Simulation summary

We ran HSE06//r²SCAN+rVV10 on initially bare Si0.5Ge0.5(100), with buckled dimers (p(2×2)), after adsorbing 0.8 HCl per nm² (1.23 nm² cell) (remark: one random arrangement of the alloy; r2SCAN+rVV10 missed its lab check on level shifts) and found that its shift of the vacuum level from the unmodified surface, relative to the potential deep in the slab is 0.12 eV.

When non-defect Ga-O bond near the interface of a-In3GaZn2O8 covered by a-Al2O3 (0.4 Å into the amorphous Al2O3 from interface 1, total charge 0, reaction: Ga-O + H2O → Ga-OH + H-O) is calculated with r²SCAN (remark: one path at one site in one model; may include a change elsewhere in the stack; the products have a lower arrangement; not checked against measurements), the reverse barrier is 0.04 eV and the E_FS − E_IS is 0.89 eV.

We ran HSE on S-substitutional C in freestanding ML 1T-HfS2 (remark: the same atoms are lower as another defect; such values missed their lab check) and found that its donor level (0/+) above E_v is 0.84 eV, its donor level (0/+) below E_c is 1.34 eV, its ε(+1/0) − E_vac is -6.22 eV, its transition level (2-/0) above E_v is 1.35 eV, its transition level (2-/0) below E_c is 0.84 eV and its ε(0/-2) − E_vac is -5.71 eV.

We ran r²SCAN+rVV10 on the reaction O-H* + Ru(tmm)(CO)3 → O-Ru(CO)3(tmm·H)* (Ru(tmm)(CO)3 = tricarbonyl(trimethylenemethane)ruthenium) at a full inhibitor layer of methanesulfonic acid (bound by MeSO3H + OH* → CH3SO3* + H2O; 3.4 per nm²), less one molecule per cell, on amorphous SiO2 with 4.1 OH per nm² (1.45 nm² cell) (remark: not checked against measurements; one patch of a glass that a learned potential made; the slab has a lower form) and found that its reaction energy to the adsorbed products, relative to the separated reactants is -0.14 eV.

When a Zn atom (bonded to 4 O; to 3 O without the defect; 3.82 Å from the defect) at an O vacancy (charge 0; the missing O was bonded to 3 In; nearest metals In at 1.9 Å, In at 2.1 Å, In at 2.4 Å, Ga at 3.3 Å and Ga at 3.6 Å) in low-density amorphous InGaZnO4 (4.75 g/cm³) is calculated with r²SCAN (remark: such values missed their lab check; a learned potential made the glass), the ⁶⁷Zn quadrupole coupling constant (C_Q) is 37.0 MHz and the EFG tensor asymmetry is 0.53.

We ran HSE on Si on Al's site next to a vacancy of O in α-Al2O3 (space group R-3c) (charge -2, spin 1/2, about C1 symmetry, nucleus: O with 4 Al at 1.84 to 2.16 Å, 3.29 Å from the atom with the most spin) and found that its isotropic hyperfine interaction with the oxygen-17 nucleus is -29.2 MHz, its ¹⁷O axial hyperfine parameter b with A∥ = a + 2b is -2.76 MHz, its oxygen-17 quadrupole coupling constant (QCC) is 2.29 MHz, its asymmetry parameter of the electric-field-gradient (EFG) tensor is 0.37, its spin-up minus spin-down electron count in the atom's Voronoi cell is 0.027 electrons and its s-projected spin magnetization within the atom's PAW sphere is 0.003 electrons.

We ran rev-vdW-DF2 on CH3C(C)CHC(C)CH adsorbed on Ru(0001) (remark: this method missed its lab check) and found that its formation energy ΔE_f with respect to gaseous CH4 and H2 is 6.18 eV.

When the first TS in the Si-O bond-breaking reaction of OH⁻(aq) with the SiO2 model cluster Si(OH)3-OSi(OH)3 (no further explicit waters, etchant at 1 mol/L, associative path; at this point: Si-O forms and H transfer) is calculated with B3LYP-D4/C-PCM, the Si–O distance to the leaving group is 1.658 Å, the magnitude of the unstable-mode frequency is 326 1/cm, the length of the partially formed Si-O bond is 2.026 Å and the angle between the forming bond and the leaving-group bond is 88 deg.

When the reaction Ti(CH3CH(CH3)O)3(NH2)* + H* → Ti(CH3CH(CH3)O)2(NH2)* + CH3CH(CH3)OH* on N/Ti-terminated TiN(100) is calculated with harmonic transition-state theory on RPBE//rev-vdW-DF2 (remark: the saddle is only one stage's, and another may be higher; DFT didn't follow the whole path), the log10 of the forward rate constant in site⁻¹ s⁻¹ at 200 °C and unit coverages is -3.0, the log10 of the forward rate constant in site⁻¹ s⁻¹ at 300 °C and unit coverages is 0.0, the log10 of the forward rate constant in site⁻¹ s⁻¹ at 400 °C and unit coverages is 2.1 and the log10 of the backward rate constant in site⁻¹ s⁻¹ at 300 °C and unit coverages is 7.4.

We ran rev-vdW-DF2 on CH2C(O)CCO* dissociation to CHC(O)CCO* + H* at the (211) surface of iridium and found that its C–H distance in the transition state, breaking bond is 1.48 Å, its magnitude of the imaginary vibrational wavenumber at the saddle point, slab kept rigid is 742 1/cm, its net Bader charge of the adsorbate at the transition state is -0.60 e and its ZPE correction to E_a,fwd is -0.15 eV.

When the gas-phase reaction SiMe3Et → SiMe3 + Et is calculated with ωB97M(2)//PBE0-D3(BJ), the enthalpy of bond dissociation at 298 K is 375.2 kJ/mol.

We ran RPBE-D3//r²SCAN+rVV10 on O3 adsorbed on hydroxylated anatase TiO2(001), with 4.7 terminal OH per nm² (coverage 0.78 per nm², intact) (remark: not checked against measurements; the real surface's reconstruction is left out) and found that its adsorbate binding energy E_b (more negative = stronger binding) is -0.06 eV.

When Si3Ge:Bi (P-4m2, [Bi] = 2.5×10²⁰ cm⁻³, 2.08% of Ge sites) (non-SOC calculation, ordered alloy host at its undoped r2SCAN lattice constants, periodic neutral impurity array) is calculated with TASK on r²SCAN geometries (remark: not checked against measurements; the sampled k-points may miss some valleys), the Fermi energy E_F above the conduction-band minimum (CBM) is 0.302 eV.

We ran RPBE//r²SCAN+rVV10 on initially clean RuAl(110) after adsorption of 12.0 H atoms per nm² (1.00 nm^2 surface supercell) (remark: r2SCAN+rVV10 missed its lab check on level shifts; r2SCAN+rVV10's magnetism here may be an artefact) and found that its E_vac − E_F is 4.72 eV and its change in work function from the unmodified surface is 0.14 eV.

When a surface Ta atom (bonded to 5 N, and to N and Si of the adsorbate; 0.4 Å below the adsorbate-free surface's top heavy atom) beside reacted SiH3(NiPr2) (split into C6H16NSi (on N and Ta) and H (on Ta)) on adsorbate-free cubic-phase TaN(100) with structural distortion (areal coverage of 0.65 per square nanometer) is calculated with RPBE ΔSCF on r²SCAN+rVV10 geometries (remark: its lab check passed, but had no case like this; the thin slab distorts; the surface is metastable, as it has a lower form; the slab is probably too thin, so it may be 0.4 eV off; its calibration, in a metal, may not carry over; other products may be lower), the tantalum 4f7/2 electron binding energy below the Fermi level after calibration against a single experimental peak is 23.83 eV.

When the gas-phase dissociative ionization e⁻ + c-C4H2F4 → C4H2F3⁺ (SMILES F[C]1C=CC1(F)F) + F + 2 e⁻ (parent molecule: 3,3,4,4-tetrafluorocyclobutene) is calculated with ωB97M-V//ωB97X-D3(BJ), the thermodynamic threshold energy at 0 K is 12.74 eV.